With PBEsol, we obtain for the (11-20) surface of Li2NbBiO6 [R-3] (10.4 Å film) an ionisation energy of 7.2 eV. With HSE06, we obtain for the (11-20) surface of HgZnTe2 [R3m] (4.4 Å film) an ionisation energy of 5.7 eV. With LDA, we obtain for a 2D sheet of BN [P-6m2, No. 187] (1 monolayer) an ionisation energy of 6.1 eV. Calculations on the (11-20) surface of In3GaP4 [R3m] (8.2 Å film) with PBE+D3 yield an ionisation energy of 5.1 eV. Calculations on the BaPbS2 (11-20) surface [R-3m, No. 166] (4.3 Å thick film) with HSE06@PBE yield an ionisation energy of 4.7 eV. Calculations on the GeSi5 (11-20) surface [P3m1, No. 156] (H-terminated 5.9 Å slab) with WC yield an ionisation energy of 4.8 eV. Calculations on the (100) surface of Pb2SSe [Pmn21] (8.6 Å film) with LDA yield an ionisation energy of 4.8 eV. Calculations on a neutral sulfur antisite on the zirconium site in a sheet of ZrS2 (in-plane strain εxx = εyy = -0.75%, 36 atoms per cell) with r²SCAN (remark: doubtful) yield an ionisation energy of 6.8 eV.